| Crystal | Case | Theory | Remark | Shortest adsorbate–surface F–Ta distance [angstrom] |
|---|---|---|---|---|
| SiF4 at bare θ-TaN(0001) with Ta termination | 1.12 intact molecules per nm² | rev-vdW-DF2 | the surface is metastable, as it has a lower form; at best metastable, as a reacted form is lower in r2SCAN+rVV10 | 2.21 |